DFT results

compound & space group & case & method & remark & result & measured \\
\hline
V4AuSiC2 & P-6m2 & neutral C-on-Si antisite defect (C_Si), 32-atom cell, from the pure elements & HSE06 & doubtful: it includes the strain energy of another functional's geometry & formation enthalpy 2.98 eV & - \\
Hf6Zr2N & Fm-3m & Mo substitutional on Hf (Mo_Hf), 1 in 24 & r2SCAN+SOC & doubtful: it includes the strain energy of another functional's geometry & substitution energy 1.10 eV & - \\
D019 Fe3Ge & P63/mmc & Ru substituting for Ge, 1 in 6 & r2SCAN & - & density of states within about 0.4 eV of the Fermi energy 0.679 states/eV per atom; spin polarisation near the Fermi level -34.69 %; net magnetic moment of the simulation cell (spin only) 47.64 Bohr magnetons; largest atomic spin magnetic moment 2.736 Bohr magnetons & - \\
Hf2ZrNi (1 1 0) surface & P4/mmm & 8.9 Å film & LDA & - & density of states within about 0.2 eV of the Fermi energy 1.100 states/eV per atom & - \\
Heusler MgNi2In & Fm-3m & (110) surface, 6.5 Å film & PBEsol & - & work function φ 4.40 eV & - \\
Ba3CaO4 & Pm-3m & - & HSE06 & - & shear modulus (VRH average) 42.57 GPa; Young's modulus (Voigt–Reuss–Hill average) 108.7 GPa; Poisson's ratio (Voigt–Reuss–Hill average) 0.277; longitudinal sound speed in the polycrystalline material 5.028 km s⁻¹; isotropic aggregate VS 2.793 km s⁻¹; ΘD (elastic) 343.3 K & - \\
BaAg3Sb2 (1 0 0) surface & C2/m & 7.9 Å film & LDA & - & work function φ 3.44 eV & - \\
Sc4Ni4Ga3Si & P2/m & - & AM05 & - & density of states within about 0.4 eV of the Fermi energy 0.764 states/eV per atom & - \\
LaRhPdGa2 (1 0 0) surface & P4/nmm & 8.7 Å film & PBEsol & - & surface energy σ 1.38 J m⁻² & - \\
CuNiV2O7 & Cc & - & PBEsol & doubtful: two programs disagree under PBEsol & E_mix (ref. Cu2V2O7 and Ni2V2O7, both C2/c) -0.511 meV atom⁻¹ & - \\
Mg2HgZn2Se5 (11-20) surface & R3m & 8.3 Å film & HSE03 & - & IP 6.21 eV & - \\
TiTa2Si2 (1 0 0) surface & P4/mbm & 6.6 Å film & optB88-vdW & - & density of states within about 0.2 eV of the Fermi energy 1.082 states/eV per atom & - \\
AgC4N3 & Ima2 & Cl substitutional on Ag (Cl_Ag), 1 in 4 & r2SCAN+D3(BJ) & - & calculated maximum bandgap in the neighbourhood of the Fermi energy 1.886 eV; calculated electronic gap between occupied and empty levels 1.886 eV & - \\
MgLa2Si2 & P4/mbm & neutral Mg-site vacancy (V_Mg), 30-atom cell & PBEsol & - & density of states within about 0.4 eV of the Fermi energy 0.544 states/eV per atom & - \\
Ga4GeSb2Te (1 0 0) surface & I-42m & 9.0 Å film & HISS & - & calculated direct band gap 0.626 eV & - \\
Hf2ZrCo3 & P4/mmm & Cu substitutional on Co (Cu_Co) (14-fold site), 1 in 12 & r2SCAN & - & density of states within about 0.4 eV of the Fermi energy 0.527 states/eV per atom; spin polarisation near the Fermi level 48.94 %; net magnetic moment of the simulation cell (spin only) 9.796 Bohr magnetons; largest atomic spin magnetic moment 1.473 Bohr magnetons & - \\
SnGeTe3S & P1 & - & PBEsol+D3 & doubtful: the cell and its end members may not have kept one structure & E_mix (ref. SnGeS4 and SnGeTe4, both I-4) 2.526 meV atom⁻¹ & - \\
Rb2CoS2 & Ibam & P substitutional on S (P_S), 25% P & PBEsol & not the ground state & unit-cell parameter a 6.818 angstrom; lattice parameter b 13.09 angstrom; lattice parameter c 6.006 angstrom; ⟨d⟩ from the doped site to its 2 NNs 2.112 angstrom; ΔV_atom/V_atom 0.457 % & - \\
Ga2AlP2Sb & Imm2 & - & LDA & doubtful: it includes the strain energy of another functional's geometry & formation energy from the elements -0.30 eV/atom & - \\
Zr5Sn3N & P63/mcm & neutral native Zr interstitial (Zr_i), 36-atom cell & HISS & - & density of states within about 0.4 eV of the Fermi energy 0.382 states/eV per atom & - \\
trigonal Na3InCl6 (0001) surface & - & 12.4 Å film & r2SCAN+D4 & - & calculated energy gap 4.52 eV & - \\
Sc2Se3 (0 1 0) surface & P21/m & 5.7 Å film & r2SCAN & - & calculated direct band gap 1.430 eV & bulk Sc2Se3 (Fddd): band gap = 2.13 eV \\
FeRuGa & Pm & - & HSE06 & - & total magnetic moment per atom 1.38 μB per atom & - \\
HfV3O8 & Cm & neutral vanadium-site vacancy (v_V) (site 1 of 3), 36-atom cell & HSE12s & - & net magnetic moment of the simulation cell (spin only) 4 Bohr magnetons; largest atomic spin magnetic moment 0.852 Bohr magnetons & - \\